Simulation summary

According to PBEsol ΔSCF on r²SCAN geometries, a Zr atom (bonded to 6 O at 2.07 to 2.24 Å and 1 N at 2.71 Å; 2.7 Å into the amorphous ZrO2 from the electrode's outer plane) in a stack of amorphous ZrO2 between TiN(001) electrodes with 5.2 more O per nm² (remark: atoms' shifts narrowly missed their lab check; one small model of the interface; the oxide's binding energies are probably too high) has a difference of the Zr 3d binding energy from that of gaseous ZrF4 (the solid's counted from the Fermi level, and the gas's from the vacuum level) of -8.96 eV.